Fe₂Mn₃PdPt₂ (space group C2/m) / SOGGA / density of states within about 0.4 eV of the Fermi level: 1.310 states/eV per atom / spin polarisation near the Fermi level: -7.06 % / largest spin moment on one atom: 3.233 μB
CaIr₂ScTa (space group I4̄m2), (100) slab, 8.7 Å film / PBEsol / density of states within about 0.2 eV of the Fermi level: 0.864 states/eV per atom
CdIn₂Se₄ (space group I4₁/amd), Sn substituting for In, 1 in 8 / PBEsol / density of states within about 0.4 eV of the Fermi level: 0.103 states/eV per atom
Al₅As₆Ga₃Sb₂ (space group R3m), Ge substituting for As (site 4 of 6), 16.7% Ge / r2SCAN / calculated gap between filled and empty levels: 0.000 eV
AgNCO (space group P21/m), Pb substituting for Ag, 1 in 8 / rVV10 / substitution energy: 0.22 eV
C14 Cr₂Ti (space group P6₃/mmc), (101̄0) slab, 8.4 Å film / LDA (remark: doubtful: it includes the strain energy of another functional's geometry) / surface energy: 3.26 J/m2
LiAgHgBr4 (space group I-4) / PBEsol / elastic constant C33: 14.31 GPa / elastic constant C44: 7.08 GPa / highest zone-centre vibration of the computed cell: 314.9 cm⁻¹ / energy of mixing from Li2HgBr4 and Ag2HgBr4 in the I-4 structure: 0.091 meV/atom / Poisson's ratio (Hill average): 0.340 / longitudinal speed of sound in a polycrystal: 1.942 km/s
NiPtRu₆W₄ (space group P1) / MACE-MPA-0 (machine-learned potential) / bulk modulus: 258 GPa
YRu4P2 (space group P42/mnm), Cu substituting for Ru, 1 in 16 / r2SCAN / substitution energy: 0.53 eV
Fe2RhAu (space group I4/mmm) / PBEsol / calculated band gap: 0.00 eV
Al₂Ir₃Y (space group P6/mmm) / HSE06 / density of states within about 0.4 eV of the Fermi level: 0.452 states/eV per atom / shear modulus (Hill average): 106.3 GPa / Young's modulus (Hill average): 269.1 GPa / elastic constant C11: 337.5 GPa / elastic constant C12: 96.06 GPa / elastic constant C13: 127.8 GPa
Cu₂HgS₃SeSi (space group Cm), (010) slab, 11.6 Å film / HSE06 / mean distance to the nearest neighbour: 2.234 Å / distance between the film's outermost nuclei: 11.59 Å / shortest distance between two atoms: 2.060 Å
NaRhSe₂ (space group R3̄m), (112̄0) slab, 7.6 Å film / HSE06 / calculated band gap: 0.92 eV
ordered Cd₀.₇₅Zn₀.₂₅Te (space group Pm) / CAM-B3LYP / calculated widest gap near the Fermi level: 4.108 eV / calculated gap between filled and empty levels: 4.108 eV
CoH₆Rb₃ (space group Fm3̄m), neutral Rb monovacancy (12-fold site), 40-atom cell / PBEsol / net spin moment of the cell: 1 μB / largest spin moment on one atom: 0.238 μB
Al₂MnO₈W (space group Cmmm), (100) slab, 9.3 Å film / r2SCAN+rVV10 (remark: doubtful: the cell isn't fully relaxed) / surface energy: 2.51 J/m2